Calculated properties

1. Au-Al compound AuAl<sub>2</sub> (space group Fm-3m), isolated 0.85 nm thick (110) slab, thickness of 4 atomic planes: PBEsol on rescaled r2SCAN geometries (remark: not checked against measurements) energy ΔE above the bulk crystalline phase (T = 0 K) 0.360 eV atom⁻¹, excess energy normalized by the nominal surface area at 0 K 1.36 J m⁻²
2. Al3Ti (space group I4/mmm), free-standing 1.29 nm diameter [100] nanowire, D022 structure, 32 atoms per repeat, as Al24Ti8: DFT-r2SCAN (remark: not checked against measurements; magnetic here, unlike the bulk, perhaps spuriously) energy ΔE above the bulk crystalline phase (T = 0 K) 0.629 eV atom⁻¹, excess energy normalized by the nominal surface area at 0 K 2.08 J m⁻²
3. Os-Al compound OsAl (space group Pm-3m), isolated 3.03 nm thick (111) slab, 35 atomic layers, symmetric Al termination: RPBE on rescaled r2SCAN geometries (remark: not checked against measurements) energy per atom relative to the bulk crystal at 0 K (excess atoms referenced to Al metal) 0.107 eV atom⁻¹, surface energy per nominal area at 0 K (excess atoms referenced to Al metal) 1.88 J m⁻²
4. Nb3Al (space group Pm-3n), free-standing 1.76 nm thick (100) film, 13 atomic layers, both faces Al/Nb-terminated: PBEsol on rescaled r2SCAN geometries (remark: not checked against measurements) energy per atom relative to the bulk crystal at 0 K (excess atoms referenced to Al metal) 0.254 eV atom⁻¹, surface energy per nominal area at 0 K (excess atoms referenced to Al metal) 2.07 J m⁻²
5. molybdenum silicide (MoSi<sub>2</sub>) (space group I4/mmm), isolated [110] wire in vacuum, 2 nm in diameter,, modeled as a periodic Mo<sub>36</sub>Si<sub>70</sub> cell of 106 atoms: DFT-r2SCAN (remark: not checked against measurements; magnetic here, unlike the bulk, perhaps spuriously) energy per atom relative to the bulk crystal at 0 K (excess atoms referenced to Mo metal) 0.409 eV atom⁻¹, surface energy per nominal area at 0 K (excess atoms referenced to Mo metal) 2.45 J m⁻²
6. niobium silicide (NbSi<sub>2</sub>) (space group P6<sub>2</sub>22), isolated 1.1 nm thick (0001) slab, thickness of 5 atomic planes: DFT-r2SCAN (remark: not checked against measurements) energy ΔE above the bulk crystalline phase (T = 0 K) 0.399 eV atom⁻¹, excess energy normalized by the nominal surface area at 0 K 2.39 J m⁻²
7. Cu2Al3 (space group P-3m1), free-standing 0.2 nm thick (11-20) film, 1 atomic layer: PBEsol on rescaled r2SCAN geometries (remark: not checked against measurements) energy ΔE above the bulk crystalline phase (T = 0 K) 1.092 eV atom⁻¹, excess energy normalized by the nominal surface area at 0 K 1.24 J m⁻²
8. Al-Hf compound Al<sub>3</sub>Hf (space group I4/mmm), isolated 3.05 nm thick (112) slab, D0₂₂ structure, 13 atomic layers: PBEsol on rescaled r2SCAN geometries (remark: not checked against measurements) energy ΔE above the bulk crystalline phase (T = 0 K) 0.118 eV atom⁻¹, excess energy normalized by the nominal surface area at 0 K 1.70 J m⁻²